Relaxed structures from a DFT study of these cases:
- a Ga vacancy with added H near the interface of amorphous HfO2 on amorphous InGaZnO4
- a Ga vacancy near the interface of amorphous HfO2 on amorphous InGaZnO4

They can include metastable forms and reference structures, such as a clean host or a free molecule. Learned potentials proposed many of the starting structures, and made any amorphous part.

A periodic cell (Ga19HHf40In20O160Zn20), relaxed in r2SCAN:
260
Lattice="11 0 0 0 11 0 0 0 26.3517" pbc="T T T"
O 7.945 1.114 0.02
O 6.031 8.45 0.115
In 1.665 9.376 0.309
O 4.362 5.76 0.363
O 5.184 0.17 0.46
O 3.401 8.337 0.648
Ga 0.77 4.346 0.714
O 10.269 5.586 0.804
Zn 5.16 2.1 1.042
In 9.624 2.054 0.979
O 0.106 7.958 1.229
O 7.653 9.827 1.489
Zn 6.859 7.454 1.596
O 7.127 5.425 1.653
In 4.849 9.642 1.801
Zn 7.252 0.656 2.01
In 1.888 1.085 1.964
O 0.636 2.799 1.95
O 1.739 5.4 1.979
In 9.645 9.49 1.987
O 0.736 10.293 1.971
In 3.574 6.632 2.067
Ga 8.948 5.522 2.164
O 3.615 2.264 2.301
O 6.612 2.485 2.305
O 8.608 7.42 2.443
O 9.159 3.686 2.62
Ga 0.62 6.812 2.618
O 9.214 0.874 2.753
O 5.229 7.809 2.777
O 3.247 10.571 2.822
Zn 2.986 3.931 2.992
Zn 6.158 4.219 2.967
O 2.022 7.824 3.211
O 5.859 10.961 3.301
O 4.524 5.092 3.378
Ga 1.794 9.661 3.625
O 10.351 5.93 3.651
Zn 4.274 1.065 3.814
Zn 8.127 2.414 3.842
In 10.976 3.823 3.764
O 10.095 9.235 4.043
O 1.214 0.564 4.189
O 1.837 4.038 4.538
In 8.847 7.555 4.635
In 10.166 0.267 4.695
In 5.491 7.072 4.703
Ga 6.659 10.35 4.831
O 7.266 5.949 4.919
O 6.724 3.176 4.985
O 7.005 8.598 4.985
O 10.123 2.526 5.147
O 8.081 0.511 5.311
O 3.567 6.466 5.342
O 2.418 9.479 5.378
O 3.658 2.12 5.475
O 5.333 0.007 5.937
In 3.319 4.431 5.897
In 2.074 0.561 6.145
Zn 5.451 2.029 6.145
Ga 7.049 4.56 6.142
Ga 2.841 7.899 6.215
O 9.653 7.479 6.562
O 0.072 10.597 6.619
Ga 10.684 3.091 6.832
O 4.644 8.27 6.784
O 5.366 4.844 6.961
Ga 7.985 0.981 7.118
Zn 0.064 8.7 7.099
O 0.009 4.824 7.219
Ga 4.699 10.024 7.345
O 1.068 1.966 7.499
O 8.295 4.673 7.474
O 1.605 7.579 7.497
O 6.628 2.062 7.644
O 9.344 2.161 7.747
Ga 9.55 6.016 7.659
Zn 5.558 6.831 7.662
O 3.011 10.62 7.834
O 2.847 4.543 7.919
O 8.637 10.555 8.053
Zn 1.316 5.848 8.426
In 10.562 0.465 8.503
O 7.248 7.164 8.538
O 5.832 10.294 8.702
Zn 2.247 2.854 8.756
Ga 4.77 4.28 8.787
O 4.2 2.522 9.047
In 7.502 9.132 9.05
In 8.266 3.359 9.235
Zn 5.745 1.219 9.292
O 4.618 6.173 9.254
O 10.29 6.459 9.278
O 0.402 9.566 9.341
Ga 2.234 9.996 9.408
O 6.44 4.375 9.791
O 3.439 8.744 10.036
O 10.127 1.429 10.255
O 7.304 1.859 10.344
O 1.955 5.942 10.366
In 6.486 6.368 10.433
O 2.057 0.41 10.518
Ga 3.441 6.947 10.454
O 1.735 3.034 10.646
O 8.764 9.517 10.699
O 9.217 4.23 10.914
O 6.21 8.527 10.886
O 5.047 0.447 10.99
Ga 9.84 6.049 11.012
Ga 10.6 9.268 11.011
Ga 4.767 9.689 11.1
In 3.504 1.77 11.238
In 8.591 0.624 11.419
Zn 0.612 1.338 11.509
Ga 1.597 4.585 11.582
O 4.665 3.395 11.689
O 8.141 6.645 11.669
Zn 6.582 3.103 11.759
O 4.529 6.459 11.922
O 10.689 7.7 11.913
O 10.573 10.658 12.262
O 0.111 5.297 12.402
In 7.771 8.612 12.446
O 3.932 9.354 12.688
Ga 4.431 4.816 12.823
O 8.087 2.155 12.943
O 7.383 10.604 12.892
In 9.642 3.59 12.96
O 0.4 2.47 13.135
O 2.595 4.307 13.145
O 3.019 1.208 13.295
O 6.313 4.439 13.337
Zn 4.831 7.843 13.4
Zn 7.39 6.015 13.793
Hf 10.906 6.896 13.864
O 9.237 5.431 14.005
O 6.65 7.754 13.96
Zn 10.35 10.221 14.095
Zn 3.387 10.391 14.144
Hf 2.115 2.626 14.234
O 9.397 8.437 14.151
Hf 7.354 0.824 14.444
O 1.927 7.204 14.363
O 4.444 5.581 14.624
O 1.217 8.493 14.636
H 8.845 8.385 14.969
O 6.068 2.217 15.183
O 4.311 8.514 15.242
O 8.996 0.276 15.292
O 9.421 2.969 15.314
O 0.568 10.955 15.347
Hf 5.663 4.142 15.417
O 5.992 10.763 15.61
O 3.669 3.009 15.671
O 10.668 6.305 15.82
O 7.262 5.336 15.857
O 1.09 2.442 15.997
Hf 3.563 6.797 15.958
O 3.207 10.962 15.968
Hf 9.309 4.774 16.061
Hf 10.334 1.404 16.344
O 2.204 5.359 16.381
Hf 4.644 1.253 16.484
Hf 5.885 8.943 16.51
O 7.793 8.426 16.578
Hf 1.259 9.773 16.793
O 5.246 6.95 17.158
O 2.439 7.947 17.295
O 10.859 8.308 17.331
O 5.556 4.088 17.418
O 0.004 4.377 17.398
Hf 2.025 3.545 17.453
Hf 0.797 6.467 17.556
O 10.575 10.763 17.751
O 8.48 4.635 17.89
O 5.836 1.307 18.094
O 9.47 2.074 18.081
Hf 6.8 5.822 18.072
Hf 9.034 8.811 18.122
O 3.487 2.241 18.179
O 5.157 9.567 18.3
O 2.253 10.45 18.375
O 8.018 10.496 18.624
O 2.161 5.202 18.828
O 1.071 2.384 18.909
O 8.059 7.2 18.987
Hf 5.215 3.137 19.22
Hf 10.019 3.844 19.169
Hf 3.418 8.73 19.154
O 10.622 6.073 19.253
Hf 9.657 0.59 19.488
Hf 2.487 1.028 19.697
O 5.799 5.234 19.665
Hf 6.399 0.276 19.821
O 1.578 7.862 19.77
O 9.901 8.792 20.026
O 6.874 2.46 20.17
O 4.534 1.322 20.376
O 8.63 4.803 20.359
Hf 1.351 5.826 20.526
O 0.428 0.202 20.554
O 9.668 2.317 20.619
O 4.271 7.619 20.575
O 3.043 10.046 20.639
O 4.117 3.829 20.797
Hf 9.227 6.713 20.783
O 0.343 4.153 20.904
O 8.178 0.219 20.959
Hf 0.636 9.176 21.103
O 6.004 9.941 21.411
O 2.219 2.009 21.506
Hf 4.665 5.733 21.551
Hf 7.67 3.598 21.689
O 0.081 7.045 21.8
O 7.904 7.811 21.811
Hf 0.293 2.308 21.895
O 2.577 6.026 22.059
O 6.501 5.218 22.213
Hf 4.128 2.37 22.346
Hf 4.176 9.284 22.288
Hf 7.935 9.763 22.362
O 2.054 8.768 22.59
O 10.086 9.527 22.596
O 6.231 2.486 22.848
O 8.901 5.514 22.755
O 4.086 0.274 22.86
O 5.062 7.419 23.049
O 8.892 2.801 23.134
O 4.148 4.313 23.208
O 0.547 0.841 23.464
Hf 7.243 6.71 23.513
Hf 1.517 7.05 23.49
O 0.465 3.428 23.561
O 8.532 0.107 23.993
O 7.225 8.783 24.072
O 3.242 2.147 24.326
Hf 9.695 4.444 24.295
Hf 10.403 10.417 24.409
Hf 7.416 1.968 24.465
O 3.984 9.319 24.488
O 6.142 0.351 24.571
O 0.097 6.037 24.585
O 2.929 6.406 24.715
Hf 4.142 0.291 24.906
O 5.906 5.906 24.86
O 0.634 8.643 24.934
Hf 1.183 2.069 25.009
O 8.524 6.437 25.138
Hf 3.912 4.377 25.169
O 8.083 3.723 25.328
Hf 4.594 7.458 25.267
O 5.438 3.152 25.797
Hf 7.293 10.037 25.766
O 10.635 3.295 25.916
Hf 10.15 7.283 25.86
O 9.291 9.241 25.872
O 10.842 0.736 25.964
O 2.171 3.728 26.016
O 2.398 0.411 26.166
Zn 6.708 4.75 26.243

A periodic cell (Ga19HHf40In20O160Zn20), relaxed in r2SCAN:
260
Lattice="11 0 0 0 11 0 0 0 26.3517" pbc="T T T"
O 7.954 1.121 0.044
O 6.044 8.45 0.101
O 4.376 5.768 0.35
In 1.683 9.398 0.295
O 5.219 0.169 0.463
O 3.416 8.355 0.632
Ga 0.797 4.356 0.72
O 10.292 5.586 0.787
Zn 5.191 2.101 1.022
In 9.641 2.057 0.983
O 0.134 7.957 1.224
O 7.63 9.819 1.516
O 7.149 5.421 1.63
Zn 6.88 7.458 1.573
In 4.879 9.645 1.803
In 1.904 1.094 1.943
O 0.658 2.81 1.958
O 1.76 5.406 1.996
In 3.581 6.652 2.031
In 9.654 9.499 1.962
O 0.754 10.299 1.959
Zn 7.262 0.641 2.059
Ga 8.97 5.507 2.141
O 3.635 2.283 2.277
O 6.602 2.457 2.347
O 8.629 7.4 2.418
O 9.172 3.679 2.626
Ga 0.638 6.829 2.622
O 9.235 0.853 2.738
O 5.242 7.801 2.755
O 3.266 10.587 2.79
Zn 6.187 4.22 2.913
Zn 3.027 3.955 2.975
O 2.048 7.831 3.216
O 4.575 5.112 3.367
O 5.848 10.938 3.378
O 10.379 5.921 3.644
Ga 1.836 9.67 3.617
Zn 4.292 1.094 3.779
In 0.006 3.825 3.772
Zn 8.157 2.401 3.871
O 10.096 9.202 4.016
O 1.231 0.526 4.194
O 1.891 3.974 4.532
In 5.502 6.971 4.644
In 8.858 7.52 4.605
In 10.185 0.227 4.677
O 7.284 5.86 4.886
Ga 6.688 10.28 4.864
O 6.998 8.515 4.967
O 10.143 2.489 5.112
O 6.752 3.067 5.06
O 8.119 0.459 5.287
O 3.584 6.439 5.355
O 2.499 9.475 5.368
O 3.685 1.992 5.485
In 3.311 4.414 5.928
Ga 7.053 4.502 6.144
In 2.081 0.514 6.155
Zn 5.446 1.975 6.209
Ga 2.865 7.884 6.216
O 5.577 10.942 6.177
O 9.644 7.434 6.539
O 0.068 10.541 6.61
Ga 10.687 3.022 6.81
O 4.642 8.229 6.844
O 5.364 4.789 6.967
Ga 7.931 0.943 7.078
O 0.019 4.769 7.111
Zn 0.053 8.644 7.111
Ga 4.713 9.959 7.434
O 1.067 1.915 7.507
O 8.282 4.629 7.489
O 1.611 7.538 7.478
Ga 9.568 5.941 7.595
O 6.617 2.016 7.729
O 9.322 2.105 7.699
Zn 5.567 6.771 7.66
O 2.838 4.492 7.935
O 3.023 10.587 7.863
O 8.555 10.511 8.032
Zn 1.288 5.794 8.407
In 10.501 0.411 8.477
O 7.243 7.124 8.557
Zn 2.248 2.799 8.781
Ga 4.785 4.221 8.809
O 5.703 10.114 8.956
O 4.195 2.472 9.063
In 7.539 9.066 9.087
In 8.275 3.287 9.245
O 10.34 6.37 9.198
O 4.65 6.112 9.268
O 0.357 9.541 9.302
Zn 5.736 1.208 9.378
Ga 2.184 9.94 9.39
O 6.441 4.317 9.826
O 3.37 8.656 10.051
O 10.105 1.405 10.22
O 1.958 5.791 10.341
O 7.307 1.817 10.385
Ga 3.412 6.833 10.415
In 6.541 6.307 10.461
O 2.065 0.269 10.608
O 1.729 2.928 10.67
O 8.763 9.499 10.717
Ga 4.867 9.654 10.814
O 9.226 4.209 10.882
Ga 9.895 6.024 10.953
O 6.212 8.417 11.012
Ga 10.6 9.248 11.023
O 5.055 0.41 11.09
In 3.472 1.674 11.337
In 8.608 0.604 11.463
Zn 0.584 1.3 11.496
Ga 1.556 4.487 11.61
O 8.22 6.666 11.634
O 4.646 3.311 11.736
O 10.895 7.623 11.741
Zn 6.574 3.08 11.796
O 4.432 6.421 11.939
H 2.957 9.033 12.179
O 10.572 10.655 12.256
O 0.078 5.257 12.393
In 7.84 8.601 12.55
O 3.797 9.331 12.55
Ga 4.387 4.766 12.831
O 7.367 10.603 12.907
O 8.075 2.162 12.957
In 9.62 3.603 12.97
O 0.375 2.457 13.128
O 2.567 4.211 13.16
O 6.284 4.482 13.319
Zn 4.842 7.797 13.323
O 2.958 1.068 13.365
Hf 10.78 6.934 13.805
Zn 7.346 6.052 13.87
O 9.503 8.431 13.911
O 9.202 5.459 13.989
O 6.601 7.801 14.029
Zn 10.358 10.151 14.132
Hf 2.067 2.535 14.269
Zn 3.138 10.243 14.267
O 1.803 7.402 14.375
Hf 7.331 0.825 14.459
O 4.383 5.587 14.604
O 1.4 8.831 14.608
O 4.22 8.565 15.095
O 6.046 2.236 15.191
O 0.557 0.057 15.314
O 8.964 0.281 15.318
O 9.384 3.024 15.31
Hf 5.611 4.164 15.429
O 5.987 10.755 15.624
O 3.642 3.012 15.678
O 7.228 5.361 15.827
O 10.637 6.361 15.799
Hf 3.423 6.841 15.861
O 1.049 2.497 16.025
O 3.163 0.001 16.056
Hf 9.285 4.833 16.061
Hf 10.287 1.452 16.339
O 2.122 5.403 16.334
Hf 5.786 8.893 16.44
Hf 4.642 1.254 16.503
Hf 1.211 9.861 16.806
O 7.501 8.024 16.95
O 5.051 6.951 17.077
O 2.352 8.004 17.259
O 10.761 8.377 17.332
Hf 2.015 3.603 17.45
O 5.57 4.177 17.411
O 10.971 4.431 17.405
Hf 0.729 6.535 17.541
O 10.635 10.892 17.734
O 8.464 4.785 17.897
Hf 6.808 6.03 17.993
O 5.844 1.358 18.105
O 9.433 2.099 18.102
O 3.501 2.317 18.192
Hf 8.947 8.774 18.219
O 5.041 9.56 18.171
O 2.219 10.489 18.415
O 7.979 10.508 18.602
O 2.144 5.277 18.794
O 1.08 2.466 18.92
Hf 3.377 8.774 19.118
Hf 5.245 3.231 19.192
Hf 10.011 3.836 19.156
O 8.104 7.214 19.225
O 10.601 6.146 19.279
Hf 9.699 0.548 19.509
O 5.788 5.386 19.611
Hf 2.505 1.091 19.699
O 1.553 7.918 19.773
Hf 6.432 0.381 19.852
O 9.945 9.174 19.969
O 6.878 2.516 20.184
O 4.552 1.374 20.382
O 8.642 4.742 20.38
Hf 1.352 5.875 20.503
O 0.504 0.314 20.602
O 9.707 2.303 20.619
O 4.269 7.711 20.576
O 3.039 10.091 20.641
O 4.167 3.894 20.777
O 0.327 4.209 20.904
Hf 9.236 6.595 20.878
O 8.188 0.277 20.971
Hf 0.678 9.269 21.104
O 6.036 9.981 21.401
O 2.256 2.098 21.504
Hf 4.699 5.806 21.494
Hf 7.67 3.607 21.733
O 0.086 7.106 21.796
Hf 0.321 2.336 21.877
O 8.004 7.84 21.867
O 2.594 6.073 22.027
O 6.525 5.268 22.184
Hf 4.149 2.42 22.332
Hf 4.199 9.32 22.256
Hf 7.969 9.796 22.362
O 2.079 8.807 22.602
O 10.123 9.586 22.599
O 8.903 5.498 22.774
O 4.101 0.314 22.851
O 6.247 2.513 22.875
O 5.099 7.454 23.034
O 8.906 2.81 23.165
O 4.166 4.352 23.188
O 0.572 0.869 23.468
Hf 7.247 6.75 23.522
Hf 1.531 7.082 23.465
O 0.479 3.452 23.567
O 8.548 0.128 24.012
O 7.237 8.822 24.075
O 3.27 2.188 24.325
Hf 9.73 4.442 24.32
Hf 10.423 10.45 24.417
Hf 7.433 1.987 24.494
O 4.01 9.346 24.476
O 6.159 0.374 24.575
O 0.102 6.067 24.568
O 2.94 6.429 24.698
O 5.905 5.916 24.842
Hf 4.163 0.316 24.887
O 0.638 8.668 24.933
Hf 1.211 2.093 25.004
Hf 3.934 4.391 25.144
O 8.524 6.474 25.148
Hf 4.598 7.481 25.244
O 8.12 3.733 25.366
O 5.47 3.162 25.786
Hf 7.295 10.057 25.776
O 10.664 3.299 25.925
Hf 10.166 7.301 25.857
O 9.306 9.271 25.909
O 10.873 0.757 25.975
O 2.194 3.756 26.015
O 2.425 0.434 26.155
Zn 6.721 4.777 26.216

A periodic cell (Ga19HHf40In20O160Zn20), relaxed in r2SCAN:
260
Lattice="11 0 0 0 11 0 0 0 26.3517" pbc="T T T"
O 7.882 1.072 0.059
O 6.018 8.376 0.143
In 1.69 9.291 0.296
O 5.181 0.083 0.44
O 4.368 5.656 0.44
Ga 0.789 4.332 0.7
O 3.408 8.238 0.672
O 10.256 5.539 0.795
Zn 5.188 2.022 1.014
In 9.562 2.08 0.962
O 0.142 7.906 1.2
O 7.592 9.804 1.538
Zn 6.878 7.432 1.629
O 7.096 5.39 1.75
In 4.855 9.584 1.814
In 1.85 1.042 1.885
O 0.67 2.809 1.949
In 9.642 9.51 1.933
O 0.727 10.255 1.911
O 1.741 5.378 1.983
Zn 7.247 0.627 2.088
O 3.597 2.2 2.191
Ga 8.944 5.494 2.17
In 3.6 6.557 2.164
O 6.575 2.439 2.338
O 8.659 7.413 2.385
O 9.166 3.655 2.616
Ga 0.631 6.802 2.607
O 9.232 0.845 2.716
O 3.222 10.533 2.735
O 5.251 7.761 2.808
Zn 2.903 3.803 2.923
Zn 6.133 4.174 3.067
O 2.012 7.817 3.223
O 5.811 10.916 3.389
O 4.422 4.917 3.524
O 10.36 5.914 3.638
Ga 1.765 9.663 3.587
Zn 4.232 1.039 3.734
In 0.009 3.824 3.75
Zn 8.17 2.424 3.891
O 10.179 9.256 3.98
O 1.212 0.593 4.122
O 1.868 4.004 4.559
In 8.956 7.582 4.583
In 10.207 0.281 4.683
O 7.315 6.055 4.841
In 5.618 7.308 4.797
Ga 6.755 10.447 4.877
O 6.733 3.257 4.975
O 7.17 8.713 4.971
O 10.133 2.593 5.154
O 3.651 6.707 5.233
O 8.165 0.651 5.277
O 2.498 9.603 5.311
O 3.724 1.959 5.398
In 3.475 4.66 5.669
In 2.087 0.622 6.101
Ga 7.095 4.687 6.07
O 5.74 0.103 6.25
Zn 5.452 2.112 6.18
Ga 2.917 8.072 6.198
O 9.755 7.532 6.492
O 0.084 10.654 6.627
Ga 10.697 3.168 6.835
O 4.744 8.419 6.771
O 5.427 5.039 6.864
Ga 7.97 1.065 7.107
Zn 0.077 8.763 7.215
O 0.055 4.882 7.313
O 8.361 4.778 7.367
O 1.081 2.027 7.457
O 1.699 7.696 7.474
Ga 4.792 10.131 7.467
Ga 9.607 6.112 7.635
O 6.678 2.228 7.679
O 2.954 4.635 7.718
Zn 5.625 6.964 7.686
O 9.36 2.232 7.757
O 3.064 10.687 7.787
O 8.608 10.659 8.08
Zn 1.47 5.921 8.282
In 10.571 0.57 8.525
Zn 2.279 2.991 8.615
O 7.268 7.314 8.59
Ga 4.779 4.431 8.684
O 4.234 2.645 8.952
O 5.771 10.344 8.973
In 8.178 3.485 9.129
O 4.611 6.313 9.21
O 10.209 6.8 9.194
In 7.573 9.245 9.183
O 0.427 9.671 9.325
Zn 5.797 1.383 9.35
Ga 2.256 10.105 9.366
O 6.425 4.551 9.65
O 3.488 8.891 10.005
O 1.959 6.096 10.23
O 10.179 1.464 10.338
O 2.097 0.571 10.4
O 7.356 2.013 10.402
Ga 3.444 7.1 10.4
O 1.752 3.214 10.496
In 6.507 6.479 10.47
O 9.241 4.443 10.655
O 8.836 9.658 10.81
Ga 9.842 6.276 10.901
O 6.31 8.659 11.007
Ga 4.888 9.881 10.969
O 5.096 0.677 11.093
In 3.497 1.979 11.09
Ga 10.681 9.356 11.055
Ga 1.558 4.752 11.436
In 8.62 0.727 11.482
Zn 0.695 1.337 11.569
O 4.699 3.558 11.595
O 8.149 6.753 11.743
O 10.821 7.73 11.806
Zn 6.557 3.089 11.889
O 4.539 6.615 11.872
O 0.044 5.38 12.28
O 10.842 10.674 12.353
In 9.66 3.725 12.602
In 7.814 8.742 12.644
O 4.05 9.536 12.587
Ga 4.435 4.957 12.739
O 8.184 2.286 12.98
O 0.393 2.647 13.041
O 2.571 4.527 12.99
O 2.922 1.457 13.129
O 7.629 10.783 13.11
O 6.279 4.534 13.326
Zn 4.785 7.977 13.359
Zn 7.368 6.117 13.849
Hf 10.705 6.905 13.848
Zn 3.598 10.743 13.877
O 9.152 5.277 13.974
O 9.429 8.412 13.999
Hf 2.099 2.89 14.119
O 6.561 7.864 14.122
Zn 10.458 10.098 14.134
O 1.729 7.25 14.369
O 4.363 5.617 14.55
Hf 7.733 1.026 14.678
O 0.98 8.443 14.864
O 6.135 2.274 15.144
O 4.131 8.513 15.196
O 9.357 0.134 15.409
Hf 5.576 4.193 15.385
H 1.897 0.168 15.591
O 9.113 2.637 15.583
O 0.885 10.931 15.623
O 3.4 0.243 15.68
O 3.672 3.075 15.659
O 6.268 10.796 15.72
O 1.035 2.515 15.796
O 7.217 5.325 15.822
O 10.57 6.079 15.777
Hf 3.38 6.765 15.869
Hf 9.175 4.585 16.018
O 2.086 5.221 16.265
Hf 5.8 8.881 16.306
Hf 4.845 1.315 16.465
Hf 10.482 1.399 16.61
O 7.423 7.913 16.99
Hf 0.939 9.407 16.995
O 4.993 6.775 17.075
Hf 2.062 3.413 17.346
O 2.209 7.73 17.322
O 5.608 4.006 17.389
O 10.894 4.143 17.417
O 10.559 8 17.445
Hf 0.627 6.199 17.5
O 10.425 10.54 17.844
O 8.425 4.678 17.888
Hf 6.741 5.928 17.98
O 4.948 9.4 18.037
O 5.897 1.262 18.175
O 9.355 1.922 18.234
O 3.545 2.221 18.183
Hf 8.806 8.633 18.289
O 2.209 10.246 18.256
O 1.05 1.919 18.449
O 2.077 5.035 18.752
O 7.893 10.366 18.774
Hf 3.391 8.588 19.068
Hf 5.238 3.15 19.213
Hf 9.88 3.746 19.213
O 10.562 5.93 19.308
O 7.97 7.057 19.261
Hf 9.611 0.422 19.598
Hf 2.52 0.855 19.591
O 5.732 5.248 19.611
O 1.533 7.785 19.815
Hf 6.411 0.344 19.96
O 9.821 8.721 20.106
O 6.869 2.451 20.242
O 4.54 1.284 20.387
O 8.587 4.671 20.431
O 0.448 0.063 20.549
Hf 1.33 5.723 20.475
O 3.126 9.979 20.526
O 4.258 7.571 20.572
O 9.704 2.187 20.693
O 4.102 3.796 20.786
O 0.394 3.978 20.781
Hf 9.183 6.577 20.891
O 8.171 0.206 21.09
Hf 0.577 9.059 21.137
O 2.208 1.919 21.337
Hf 4.644 5.696 21.513
O 6.005 9.889 21.459
Hf 7.6 3.561 21.808
O 0.067 6.919 21.833
Hf 0.329 2.202 21.889
O 7.919 7.748 21.927
O 2.548 5.947 22.028
O 6.455 5.188 22.232
Hf 4.163 9.204 22.244
Hf 4.083 2.315 22.312
Hf 7.907 9.706 22.451
O 2.05 8.685 22.564
O 10.06 9.462 22.652
O 4.016 0.197 22.832
O 8.84 5.415 22.798
O 6.141 2.433 22.876
O 5.045 7.365 23.059
O 4.105 4.259 23.197
O 8.752 2.772 23.286
O 0.555 0.767 23.47
O 0.4 3.36 23.534
Hf 1.514 6.962 23.479
Hf 7.189 6.666 23.561
O 8.496 0.025 24.074
O 7.17 8.724 24.142
O 3.207 2.091 24.289
Hf 9.645 4.395 24.38
O 3.947 9.243 24.495
Hf 10.377 10.382 24.452
O 6.1 0.295 24.556
Hf 7.279 1.986 24.585
O 0.075 5.984 24.593
O 2.923 6.322 24.733
Hf 4.1 0.22 24.867
O 5.845 5.814 24.888
O 0.613 8.592 24.93
Hf 1.162 2.032 24.999
Hf 3.928 4.322 25.152
O 8.496 6.381 25.164
Hf 4.56 7.408 25.307
O 8.093 3.684 25.525
O 5.484 3.039 25.728
Hf 7.243 10.015 25.803
O 10.656 3.269 25.921
Hf 10.139 7.244 25.871
O 9.276 9.209 25.949
O 10.803 0.74 25.974
O 2.177 3.686 25.995
O 2.365 0.348 26.118
Zn 6.664 4.747 26.332
